First-principles data

Co3V3C (Fd-3m, no. 227); DFT-PBE; largest local spin magnetic moment μ_spin 0.000 μ_B
Cu2CoMg (P-42m, no. 111); DFT-PBE; largest local spin magnetic moment μ_spin 1.320 μ_B
nickelous oxide (NiO) (R-3m, no. 166), +2% [11-20] uniaxial strain, lateral dimensions fixed; DFT-PBEsol; largest local spin magnetic moment μ_spin 1.277 μ_B; E_strain 3.199 meV per atom; uniaxial tensile stress (negative in compression) 6.187 GPa; vs measured: unstrained NiO (rhombohedral, R-3m): ordered moment = 2 μB (for Ni, neutron diffraction)
silver chromium diselenide (AgCrSe2) (R3m, no. 160), opposite spins on successive (10-11) layers; WC; largest local spin magnetic moment μ_spin 2.629 μ_B; vs measured: AgCrSe2 (R3m): ordered moment = 2.7 μB (for Cr, neutron diffraction)